(10-1) Cs(C₂HO₄)(C₂H₂O₄)·2H₂O surface in P-1, terminated by O over 2 H by r2SCAN+rVV10 → surface energy γ 0.3 J m-2
lutetium gallium garnet in Ia-3d, substitutional Zr on the Lu site, at the defect's most favorable μ limit by r2SCAN with HSE06 band edges (remark: further charges may be stable) → defect formation energy ΔHD,q (q = +1, EF = EV) -3.08 eV, defect formation energy ΔHD,q (q = 0, EF = EV) 1.37 eV
(100) Th₂NiB₁₀ surface in Pbam, terminated by half a plane of ThB₂ over B and, on the other side, terminated by half a plane of ThB₂ over ThB₂ by DFT (r2SCAN) → γ_avg 2.42 J m-2, half the trace of the mean surface stress tensor (tensile positive) 1.3 N/m
CuAuSn in I4/mmm, neutral Cu monovacancy, μ_Cu at the Cu-rich limit by DFT (r2SCAN) → ΔEf without atomic relaxation 0.15 eV, change in net magnetic moment 0.0 Bohr magnetons
(103) Mg₄Ag₃ surface in I4/mmm, terminated by Ag over Mg, Mg, Ag and Mg by DFT (r2SCAN) → outward relaxation of surface Ag atoms relative to the slab center -0.22 angstrom
lead tellurite in P4₁, substitutional vanadium on the Te site by r2SCAN with HSE06 band edges (remark: further charges may be stable) → no. of unpaired electrons for defect charge +1 0.00, no. of unpaired electrons for defect charge 0 1
wurtzite aluminum nitride, substitutional Pt on the Al site, at the defect's most favorable μ limit by r2SCAN with HSE06 band edges → E_form (EF at midgap) 5.89 eV
(001) KNd₂CuS₄ surface in Cmcm, terminated by S over Nd and, on the other side, terminated by KCuS over S by DFT (r2SCAN) → γ_avg 0.51 J m-2, occupied surface-state energy relative to the VBM 0.29 eV, half the trace of the mean surface stress tensor (tensile positive) -0.1 N/m
BaTeS₃ in Pnma, H in an interstitial position by DD-RSH-CAM → ε(+/-) − Ev 1.87 eV, Ec − ε(+/-) 1.25 eV
MgSnAsP in I212121, P vacancy, in the growth that favours it most by r2SCAN+rVV10 with HSE06 band edges → defect formation energy ΔHD,q (q = +1, EF = EV) 1.23 eV, defect formation energy ΔHD,q (q = 0, EF = EV) 1.89 eV, defect formation energy ΔHD,q (q = -1, EF = EV) 2.77 eV, defect formation energy ΔHD,q (q = -2, EF = EV) 4.98 eV
MoTe₀.₅₁₅Se₁.₄₈₅ in R3m, substitutionally disordered alloy by hybrid DFT (HSE06) → Ec(k ≈ (0.33, 0.33, 0.25)) − E_VBM 1.49 eV
Ag₂BeSiSe₄ in I-4, substitutional Li on the Be site, at the defect's most favorable μ limit by r2SCAN with HSE06 band edges → defect formation energy ΔHD,q (q = 0, EF = EV) 0.90 eV, defect formation energy ΔHD,q (q = -1, EF = EV) 1.09 eV
KLi₄NbO₅ in P-1, substitutional N on the O site, lattice site 2i, frac. coords [0.42, 0.71, 0.87] by r2SCAN with HSE06 band edges (remark: further charges may be stable) → zero-phonon line for electron capture in charge state 0 3.64 eV, lattice relaxation energy for electron capture by the 0 charge state 1.25 eV, ⟨ħω⟩ (e⁻ capture, initial q = 0) 70 meV, lower bound on the HR factor for electron capture at charge 0 18.0, classical electron capture barrier for charge state 0 1.14 eV, Eem (radiative e⁻ capture, initial charge 0) 2.39 eV
(131) MgSc₅N₆ surface in C2/m, terminated by MgSc₅N₆ over MgSc₅N₆ by DFT (r2SCAN) → workfunction 4.5 eV
In₀.₅Ti₁.₅O₃ in R-3c, substitutionally disordered alloy by hybrid DFT (HSE06) → calculated bandgap 1.9 eV
BaYCuTe₃ in Cmcm, Ba monovacancy, at the defect's most favorable μ limit by r2SCAN+rVV10 with HSE06 band edges → defect formation energy ΔHD,q (q = 0, EF = EV) 1.29 eV, defect formation energy ΔHD,q (q = -1, EF = EV) 1.31 eV, defect formation energy ΔHD,q (q = -2, EF = EV) 1.41 eV